Calculated properties

Compound; Symmetry; Case; Functional; Remark; Result; experimental value
Pd-Ni-Bi compound PdNiBi2; P-3m1, No. 164; -; PBE; -; formation energy from the elements -0.15 eV atom⁻¹; -
Mo1 S2 Se2 W1; P-3m1, No. 164; Nb atom occupying a W lattice site (Nb_W), 1/6 substitution; HSE06; -; calculated HOMO-LUMO gap 0.000 eV; -
Bi1 Sb1 Te3; -; isolated sheet, with +3% equibiaxial strain applied in the sheet plane; r2SCAN; doubtful; ionization potential 5.40 eV; -
C2 Si1 Ta1; R3m, No. 160; (11-20) facet, 6.4 Å slab; PBE; -; electron affinity χ 4.06 eV; -
3R-MoS2; R3m, No. 160; isolated sheet, 3 layers thick; PBE+D3(BJ); doubtful; me* 0.77 m_e; -
CrSi2-type HfSn2; -; (0001) facet, 12.8 Å slab; PBE; -; "average nearest-neighbor distance 2.978 Å; extent of the slab's atomic coordinates along the surface normal 10.56 Å; minimum nearest-neighbour distance 2.899 Å"; -
scandium aluminum oxide ScAlO3; R-3, No. 148; (11-20) facet, 10.2 Å slab; PBE; -; electron affinity χ 2.85 eV; -
rock-salt BaS; Fm-3m, No. 225; -; PBEsol; -; low-frequency dielectric constant 14.9; static permittivity = 11.3
scandium indium nitride Sc2InN3; C2/m, No. 12; -; WC; doubtful: it includes the strain energy of another functional's geometry; formation energy from the elements -1.28 eV atom⁻¹; -
Ti; -; thin film exposing the (10-10) face, thickness ~10 Å, Al replacing the outermost Ti atoms; RPBE; -; calculated bandgap energy 0.00 eV; -
Ni2 Si1 Te1 Y2; R3m, No. 160; (11-20) facet, 4.3 Å slab; PBE; doubtful: it includes the strain energy of another functional's geometry; γ_surf 1.10 J m⁻²; -
ZrSi2-type HfSi2; -; -; PBEsol; -; density of states within about 0.4 eV of the Fermi energy 0.260 states/eV per atom; -
ordered Na0.5Li0.5O2; P2/m, No. 10; (110) facet, 10.2 Å slab; PBE+D3(BJ); -; density of states within about 0.2 eV of the Fermi energy 0.955 states/eV per atom; -
YNbO4; P2/c; (001) surface, 10.5 Å film; PBE; -; electron affinity χ 3.67 eV; -
ordered MoS1.5Te0.5; -; isolated sheet; r2SCAN; -; "average nearest-neighbor distance 2.452 Å; thickness excluding van der Waals radii 3.991 Å; cell parameter a 3.274 Å; b 11.25 Å; mean Te–neighbor distance (3 nearest neighbors) 2.724 Å"; -
Al2 As4 Ga3 Sb1; Imm2, No. 44; (010) facet, 8.3 Å slab; PBEsol; -; electron affinity χ 3.95 eV; -